Simulation summary

An O atom (bonded to 1 In and 2 Ga; 2.95 Å from the defect) at an O vacancy (charge +2; the missing O was bonded to 4 Ga; nearest metals Ga at 2.1 Å, Ga at 2.3 Å, Ga at 2.4 Å, Ga at 2.7 Å and Ga at 3.1 Å) in non-crystalline In-Ga oxide of metal composition In:Ga = 1:5 was studied in r²SCAN (remark: such values missed their lab check; a learned potential made the glass; includes a lasting rearrangement of the glass), where its C_Q (e²qQ/h) of ¹⁷O equals 6.84 MHz and its EFG asymmetry parameter η equals 0.49.
An O atom (bonded to 1 In and 2 Zn; to 2 In and 2 Zn without the defect; 3.05 Å from the defect) at an O vacancy (charge +2; the missing O was bonded to 2 In and 2 Zn; nearest metals Zn at 2.1 Å, In at 2.3 Å, Zn at 2.5 Å, In at 3.0 Å and In at 3.6 Å) in non-crystalline In-Zn oxide of metal composition In:Zn = 1:1 was studied in LAK on r2SCAN geometries (remark: such values missed their lab check; a learned potential made the glass; includes a lasting rearrangement of the glass; the sign means little, as η is near 1), where its C_Q (e²qQ/h) of ¹⁷O equals 1.73 MHz.
An O atom (bonded to 5 In at 2.16 to 2.53 Å) in amorphous In2O3 (defect-free, quenched sample 5) was studied in LAK on r2SCAN geometries (remark: such values missed their lab check; a learned potential made the glass), where its C_Q (e²qQ/h) of ¹⁷O equals -1.48 MHz.
Within r²SCAN, an O atom (bonded to 1 In and 2 Ga; to 3 In and 1 Ga without the defect; 3.45 Å from the defect) at an O vacancy holding two H (charge 0; as two H on metals; the missing O was bonded to 2 In and 2 Ga; nearest metals Ga at 1.6 Å, Ga at 1.9 Å, In at 2.9 Å, In at 3.4 Å and In at 3.5 Å) in amorphous In-Ga-Zn oxide (In:Ga:Zn = 3:2:1) (remark: such values missed their lab check; a learned potential made the glass; includes a lasting rearrangement of the glass) is found to have a C_Q (e²qQ/h) of ¹⁷O of 4.15 MHz and an EFG asymmetry parameter η of 0.74.
Within LAK on r2SCAN geometries, an O atom (bonded to 2 Ga and 1 Zn; 2.78 Å from the defect) at an O vacancy holding two H (charge 0; as two H on metals; the missing O was bonded to 2 Ga and 1 Zn; nearest metals Ga at 2.0 Å, Zn at 2.0 Å, Ga at 2.3 Å, Ga at 3.2 Å and Ga at 3.2 Å) in non-crystalline Ga-Zn oxide of metal composition Ga:Zn = 2:1 (remark: such values missed their lab check; a learned potential made the glass) is found to have a C_Q (e²qQ/h) of ¹⁷O of 4.36 MHz.
An O atom (bonded to 3 Ga at 1.83 to 1.93 Å) (the higher in coupling of 2 such) in non-crystalline Ga-Zn oxide of metal composition Ga:Zn = 5:1 (quenched structure 8, no defects) was studied in r2SCAN with semicore states (remark: such values missed their lab check; a learned potential made the glass), where its C_Q (e²qQ/h) of ¹⁷O equals 5.62 MHz.
Within HSE06 on r2SCAN geometries, an O atom (bonded to 1 Ga and 2 Zn; 3.97 Å from the defect) at an O vacancy holding two H (charge 0; as two H on metals; the missing O was bonded to 1 Ga and 2 Zn; nearest metals Ga at 1.8 Å, Zn at 2.0 Å, Zn at 2.1 Å, Zn at 2.8 Å and Zn at 3.7 Å) in non-crystalline Ga-Zn oxide of metal composition Ga:Zn = 1:1 (remark: such values missed their lab check; a learned potential made the glass) is found to have a C_Q (e²qQ/h) of ¹⁷O of 5.07 MHz.
Within r²SCAN, an O atom (neighbours Ga at 1.89 Å (which has 4 O), Ga at 1.89 Å (4 O), In at 2.21 Å (5 O); 2.49 Å from the defect) at interstitial H (charge -1; as H on metal; nearest metals In at 1.7 Å, Ga at 2.4 Å, Ga at 2.9 Å, In at 2.9 Å and In at 3.2 Å) in amorphous InGaZnO_x (In/Ga/Zn molar ratio 3/1/1) (remark: such values missed their lab check; a learned potential made the glass; usually not the lowest form at this charge) is found to have a C_Q (e²qQ/h) of ¹⁷O of 5.15 MHz and an EFG asymmetry parameter η of 0.84.
An O atom (bonded to 2 In, 1 Ga and 1 Zn; 2.83 Å from the defect) at an O vacancy holding one H (charge +1; as H on metal; the missing O was bonded to 3 In; nearest metals In at 2.1 Å, In at 2.2 Å, In at 2.6 Å, Ga at 2.7 Å and Ga at 3.2 Å) in amorphous InGaZnO_x (In/Ga/Zn molar ratio 2/1/3) was studied in r²SCAN (remark: such values missed their lab check; a learned potential made the glass; the sign means little, as η is near 1), where its C_Q (e²qQ/h) of ¹⁷O equals -1.47 MHz and its EFG asymmetry parameter η equals 0.96.
Within LAK on r2SCAN geometries, an O atom (bonded to 3 Ga at 1.85 to 1.94 Å) in amorphous form of Ga$_2$O$_3$ (quenched structure 8, no defects) (remark: such values missed their lab check; a learned potential made the glass) is found to have a C_Q (e²qQ/h) of ¹⁷O of 4.75 MHz.
An O atom (bonded to 1 Ga and 2 Zn at 1.78 to 1.95 Å) in amorphous InGaZnO_x (In/Ga/Zn molar ratio 2/3/1) (quenched structure 4, no defects) was studied in r2SCAN with semicore states (remark: such values missed their lab check; a learned potential made the glass), where its C_Q (e²qQ/h) of ¹⁷O equals 5.28 MHz.
Within HSE06 on r2SCAN geometries, an O atom (bonded to 4 In; 3.13 Å from the defect) at an O vacancy holding one H (charge +1; as H on metal; the missing O was bonded to 3 In and 1 Ga; nearest metals In at 2.0 Å, In at 2.4 Å, Ga at 2.5 Å, In at 2.6 Å and In at 2.8 Å) in non-crystalline In-Ga oxide of metal composition In:Ga = 3:1 (remark: such values missed their lab check; a learned potential made the glass; includes a lasting rearrangement of the glass; the sign means little, as η is near 1) is found to have a C_Q (e²qQ/h) of ¹⁷O of -2.11 MHz.
Within r²SCAN, an O atom (bonded to 3 In; 3.84 Å from the defect) at an O vacancy (charge 0; the missing O was bonded to 2 In and 1 Ga; nearest metals Ga at 1.5 Å, In at 1.8 Å, In at 2.3 Å, Ga at 3.4 Å and Ga at 3.4 Å) in non-crystalline In-Ga oxide of metal composition In:Ga = 1:2 (remark: such values missed their lab check; a learned potential made the glass) is found to have a C_Q (e²qQ/h) of ¹⁷O of 5.67 MHz and an EFG asymmetry parameter η of 0.65.
An O atom (bonded to 1 In and 2 Zn; 2.79 Å from the defect) at an O vacancy (charge 0; the missing O was bonded to 2 In and 2 Zn; nearest metals In at 1.5 Å, In at 2.0 Å, Zn at 2.5 Å, Zn at 2.9 Å and Zn at 3.0 Å) in non-crystalline In-Zn oxide of metal composition In:Zn = 1:3 was studied in HSE06 on r2SCAN geometries (remark: such values missed their lab check; a learned potential made the glass; includes a lasting rearrangement of the glass), where its C_Q (e²qQ/h) of ¹⁷O equals 3.65 MHz.
An O atom (bonded to 3 Ga; 3.65 Å from the defect) at an O vacancy holding two H (charge +2; as one H on metal and a hydroxyl; the missing O was bonded to 1 In, 1 Ga and 1 Zn; nearest metals Ga at 2.1 Å, Zn at 2.2 Å, In at 2.7 Å, Ga at 2.8 Å and Zn at 3.1 Å) in amorphous InGaZnO_x (In/Ga/Zn molar ratio 1/4/1) was studied in r²SCAN (remark: such values missed their lab check; a learned potential made the glass), where its C_Q (e²qQ/h) of ¹⁷O equals 4.60 MHz and its EFG asymmetry parameter η equals 0.70.
An O atom (bonded to 1 Ga and 3 Zn at 1.92 to 2.11 Å) in amorphous Ga-Zn oxide (Ga:Zn = 1:5) (defect-free, quenched sample 6) was studied in r2SCAN with semicore states (remark: such values missed their lab check; a learned potential made the glass), where its C_Q (e²qQ/h) of ¹⁷O equals -2.87 MHz.
An O atom (bonded to 2 Ga and 2 Zn; 3.65 Å from the defect) at an O vacancy with one H 3.0 Å away (charge -1; as H on metal; the missing O was bonded to 1 In and 2 Zn; the metals nearest to the vacant site are In at 1.5 Å, Zn at 1.7 Å, Zn at 2.6 Å, Ga at 3.1 Å and Zn at 3.1 Å) in amorphous In-Ga-Zn oxide (In:Ga:Zn = 1:1:4) was studied in r²SCAN (remark: such values missed their lab check; a learned potential made the glass; metals trap two of the electrons, and in HSE06 such forms are almost never as stable as charge +1), where its C_Q (e²qQ/h) of ¹⁷O equals -3.51 MHz and its EFG asymmetry parameter η equals 0.81.
An O atom (bonded to 2 In and 1 Zn; 3.92 Å from the defect) at an O vacancy (charge +2; the missing O was bonded to 4 In; nearest metals In at 2.1 Å, In at 2.2 Å, In at 2.5 Å, In at 2.6 Å and Zn at 3.4 Å) in amorphous In-Ga-Zn oxide (In:Ga:Zn = 10:1:1) was studied in LAK on r2SCAN geometries (remark: such values missed their lab check; a learned potential made the glass), where its C_Q (e²qQ/h) of ¹⁷O equals 4.15 MHz.
Within HSE06 on r2SCAN geometries, an O atom (bonded to 2 In and 2 Zn; 3.02 Å from the defect) at an O vacancy (charge +2; the missing O was bonded to 3 In; nearest metals In at 2.0 Å, In at 2.3 Å, Zn at 3.3 Å, In at 3.3 Å and In at 3.6 Å) in amorphous In-Zn oxide (In:Zn = 2:1) (remark: such values missed their lab check; a learned potential made the glass; the structure isn't a minimum in HSE06; includes a lasting rearrangement of the glass) is found to have a C_Q (e²qQ/h) of ¹⁷O of -2.44 MHz.
An O atom (bonded to 2 In and 2 Ga; 3.80 Å from the defect) at interstitial H (charge +1; as a hydroxyl; nearest metals Ga at 2.5 Å, In at 2.7 Å, In at 2.7 Å, Ga at 2.8 Å and In at 3.1 Å) in non-crystalline In-Ga oxide of metal composition In:Ga = 1:1 was studied in HSE06 on r2SCAN geometries (remark: such values missed their lab check; a learned potential made the glass), where its C_Q (e²qQ/h) of ¹⁷O equals -2.89 MHz.
Within HSE06 on r2SCAN geometries, an O atom (bonded to 1 Ga and 3 Zn; 2.94 Å from the defect) at an O vacancy with one H 3.6 Å away (charge -1; as H on metal; the missing O was bonded to 3 In and 1 Ga; the metals nearest to the vacant site are Zn at 1.5 Å, Ga at 1.6 Å, In at 2.5 Å, Zn at 2.8 Å and Zn at 3.5 Å) in amorphous In-Ga-Zn oxide (In:Ga:Zn = 3:1:2) (remark: such values missed their lab check; a learned potential made the glass; it may ionize in a larger cell; metals trap two of the electrons, and in HSE06 such forms are almost never as stable as charge +1) is found to have a C_Q (e²qQ/h) of ¹⁷O of -4.01 MHz.
Within LAK on r2SCAN geometries, an O atom (bonded to 2 In and 2 Zn; 3.07 Å from the defect) at an O vacancy (charge 0; the missing O was bonded to 4 Zn; nearest metals Zn at 1.7 Å, Zn at 1.7 Å, Zn at 1.8 Å, Zn at 2.4 Å and Zn at 3.2 Å) in non-crystalline In-Zn oxide of metal composition In:Zn = 1:5 (remark: such values missed their lab check; a learned potential made the glass) is found to have a C_Q (e²qQ/h) of ¹⁷O of -1.77 MHz.
Within r²SCAN, an O atom (bonded to 1 In and 2 Ga; 3.25 Å from the defect) at an O vacancy holding two H (charge +2; as one H on metal and a hydroxyl; the missing O was bonded to 2 Ga and 1 Zn; nearest metals Ga at 1.7 Å, Zn at 2.1 Å, Ga at 2.9 Å, Ga at 3.1 Å and Zn at 3.3 Å) in amorphous In-Ga-Zn oxide (In:Ga:Zn = 1:2:1) (remark: such values missed their lab check; a learned potential made the glass; includes a lasting rearrangement of the glass) is found to have a C_Q (e²qQ/h) of ¹⁷O of 4.90 MHz and an EFG asymmetry parameter η of 0.37.
An O atom (bonded to 1 Ga and 3 Zn at 1.92 to 2.03 Å) in amorphous InGaZnO_x (In/Ga/Zn molar ratio 1/3/6) (quenched structure 8, no defects) was studied in LAK on r2SCAN geometries (remark: such values missed their lab check; a learned potential made the glass), where its C_Q (e²qQ/h) of ¹⁷O equals 1.82 MHz.
An O atom (bonded to 2 In and 2 Ga; 2.64 Å from the defect) at an O vacancy (charge +2; the missing O was bonded to 2 In and 2 Ga; nearest metals In at 2.1 Å, Ga at 2.2 Å, In at 2.2 Å, Ga at 2.5 Å and Ga at 3.7 Å) in non-crystalline In-Ga oxide of metal composition In:Ga = 2:1 was studied in LAK on r2SCAN geometries (remark: such values missed their lab check; a learned potential made the glass; the sign means little, as η is near 1), where its C_Q (e²qQ/h) of ¹⁷O equals -2.53 MHz.
Within r2SCAN with semicore states, an O atom (bonded to 1 Ga and 3 Zn at 1.87 to 2.06 Å) (the lower in coupling of 2 such) in non-crystalline Ga-Zn oxide of metal composition Ga:Zn = 1:2 (quenched structure 6, no defects) (remark: such values missed their lab check; a learned potential made the glass) is found to have a C_Q (e²qQ/h) of ¹⁷O of -3.68 MHz.
An O atom (bonded to 4 In and 1 Zn; 3.34 Å from the defect) at an O vacancy holding two H (charge +2; as one H on metal and a hydroxyl; the missing O was bonded to 2 In and 1 Zn; nearest metals Zn at 1.8 Å, In at 2.2 Å, In at 2.5 Å, In at 3.4 Å and In at 3.4 Å) in non-crystalline In-Zn oxide of metal composition In:Zn = 5:1 was studied in r²SCAN (remark: such values missed their lab check; a learned potential made the glass), where its C_Q (e²qQ/h) of ¹⁷O equals -1.69 MHz and its EFG asymmetry parameter η equals 0.43.